When a (11-20) slab of TiAl (space group No. 187) (film thickness 10.0 Å) is calculated with DFT-PBEsol, the vacuum work function is 3.51 eV.
When a film, in (001) orientation, of Te (around 10 angstroms thick, outermost tellurium swapped out for sulfur) is calculated with DFT-r2SCAN, the vacuum work function is 6.40 eV.
When the (101) surface of KFe2As2 (space group I4/mmm) (3.6 Å film) is calculated with DFT-PBE, the vacuum work function is 4.26 eV.
When a (001) slab of Co2Cu3 (space group No. 71) (film thickness 18.9 Å) is calculated with DFT-PBEsol, the vacuum work function is 4.46 eV.
We ran DFT-PBE on a sheet of ZrSnTe10 (remark: doubtful) and found that its vacuum work function is 5.04 eV.
When a (11-20) slab of Re3N (space group No. 187) (film thickness 4.2 Å) is calculated with rev-vdW-DF2, the vacuum work function is 4.84 eV.
We ran DFT-PBEsol on the (110) surface of Ti2MoAl (space group Fm-3m) (6.7 Å film) and found that its vacuum work function is 4.55 eV.
We ran DFT-PBE on the (100) surface of Ta2AsP (space group Imm2) (5.0 Å film) and found that its vacuum work function is 4.77 eV.
When a (010) slab of NiCu5 (space group No. 12) (film thickness 7.5 Å) is calculated with DFT-PBEsol, the vacuum work function is 4.48 eV.
We ran DFT-PBE on a (010) slab of ordered Zr0.5Ti0.5Ge (space group No. 38) (film thickness 3.9 Å) and found that its vacuum work function is 3.95 eV.
We ran DFT (LDA) on a (101) slab of CuBi2 (space group No. 140) (film thickness 6.6 Å) and found that its vacuum work function is 4.41 eV.
We ran DFT (LDA) on a (10-10) slab of Ba2TiNbS6 (space group No. 164) (film thickness 17.3 Å) and found that its vacuum work function is 3.93 eV.
We ran DFT-PBE on a (010) slab of ordered In0.5Ga0.5As0.5Sb0.5 (space group No. 25) (film thickness 6.6 Å) (remark: doubtful) and found that its vacuum work function is 4.47 eV.
We ran PBE+D3(BJ) on a sheet of SiTe2 (space group P-3m1) (1 layer) and found that its vacuum work function is 4.72 eV.
When a (11-20) slab of TlAuP2 (space group No. 160) (film thickness 4.0 Å) is calculated with DFT-PBEsol, the vacuum work function is 5.04 eV.
We ran DFT (LDA) on a (10-10) slab of Zr3C2N (space group No. 182) (film thickness 4.9 Å) and found that its vacuum work function is 3.48 eV.
We ran PW91 on a film, in (10-11) orientation, of In (slab thickness of about 12 Å) and found that its vacuum work function is 3.75 eV.
We ran DFT (LDA) on a freestanding sheet of HfTaSe4 (space group No. 12) (4-layer slab) and found that its vacuum work function is 4.97 eV.
When the (10-10) surface of C14 Be2V (space group P63/mmc) (3.8 Å film) is calculated with DFT-PBEsol, the vacuum work function is 4.46 eV.
We ran r²SCAN+rVV10 on a freestanding sheet of TaMo2S5Se (space group No. 8) (2-layer slab) (remark: doubtful) and found that its vacuum work function is 6.05 eV.
When a film, in (100) orientation, of WP (around 9 angstroms thick, outermost phosphorus swapped out for carbon) is calculated with DFT-PBE, the vacuum work function is 4.98 eV.
We ran DFT-PBEsol on a sheet of WTiTe3Se (remark: doubtful) and found that its vacuum work function is 5.06 eV.
When a (001) slab of bcc Cr (film thickness 9.9 Å) is calculated with DFT (LDA) (remark: doubtful), the vacuum work function is 3.96 eV. As measured, Cr (Im-3m) has a work function of 4.4 eV (photoelectric).
When a (100) slab of RuNiGeSi (space group No. 4) (film thickness 14.0 Å) is calculated with DFT-PBE, the vacuum work function is 4.27 eV.
We ran rVV10 on a freestanding sheet of TaMoSe4 (space group No. 8) (layer count 1) and found that its vacuum work function is 5.53 eV.
When the (11-20) surface of BaAu2 (space group P6/mmm) (12.0 Å film) is calculated with PBE+D3(BJ), the vacuum work function is 3.25 eV.
We ran DFT-PBE on a (100) slab of TaWO4 (space group No. 65) (film thickness 14.0 Å) and found that its vacuum work function is 4.34 eV.
When a freestanding sheet of FeNbSe4 (space group No. 8) (2-layer slab) is calculated with PBE+D3(BJ) (remark: doubtful), the vacuum work function is 4.74 eV.
We ran DFT-PBE on a (100) slab of alpha-Nb2C (space group No. 62) (film thickness 5.4 Å) and found that its vacuum work function is 3.41 eV.
We ran DFT-PBEsol on a V(Zr)⁰ center in a sheet of ZrNCl (24-atom host supercell) (remark: doubtful: the run may have ended in a false, metastable or unconverged electronic or spin state) and found that its vacuum work function is 6.57 eV.
We ran DFT-r2SCAN on a (010) slab of ordered TiNiGe0.5Si0.5 (space group No. 11) (film thickness 5.5 Å) and found that its vacuum work function is 4.59 eV.
When the (100) surface of Ti4O5 (space group I4/m) (6.6 Å film) is calculated with DFT-PBE, the vacuum work function is 2.34 eV.